Calculated properties

Within r2SCAN, Pd6Pt2Sb in Immm, orthorhombic is found to have a mean Bader charge (Pd) of -0.04 e, a mean Bader charge (Pt) of -0.30 e and a mean Bader charge (Sb) of 0.83 e.
Within r2SCAN, La6SiN4 in Cmcm, orthorhombic is found to have an elastic constant (C44) of 43.6 GPa, an elastic constant (C55) of 47.0 GPa and an elastic constant (C66) of 48.8 GPa.
C16H20CaO12P2 in P-1, triclinic was studied in r2SCAN+rVV10, where its elastic constant (C11) equals 33.1 GPa, its elastic constant (C12) equals 15.7 GPa, its elastic constant (C13) equals 23.7 GPa, its elastic constant (C22) equals 42.0 GPa, its elastic constant (C23) equals 14.9 GPa and its elastic constant (C33) equals 40.2 GPa.
Within r2SCAN+rVV10, Si2C2H3Cl5 in P-1, triclinic is found to have a shear modulus of 5.5 GPa, a Young's modulus of 14.1 GPa, a Poisson ratio of 0.27, a density of 1.96 g/cm³, a hydrostatic bulk modulus of 10.0 GPa and a universal anisotropy index of 3.4.
Hf2VAl3 in R-3m was studied in r2SCAN, where its log moment slope with log volume equals 1.23 and its hydrostatic bulk modulus equals 128 GPa.
Ni4RhPd4 in I4/mmm, tetragonal was studied in r2SCAN (remark: metallic, and in good metals electrons carry most of the heat), where its bulk over shear modulus equals 2.66, its longitudinal sound speed equals 5.23 km/s, its transverse sound speed equals 2.62 km/s, its mean sound speed equals 2.94 km/s, its Debye temperature equals 371 K and its minimum lattice thermal conductivity equals 1.0 W/(m K).
HfTa3Mn8 in P3m1, trigonal was studied in r2SCAN, where its states at the Fermi level equals 0.66 per eV per atom.
Within r2SCAN, CaWON2 in P1 is found to have an elastic constant (C11) of 326 GPa, an elastic constant (C12) of 123 GPa, an elastic constant (C13) of 89.4 GPa, an elastic constant (C22) of 296 GPa, an elastic constant (C23) of 77.3 GPa and an elastic constant (C33) of 260 GPa.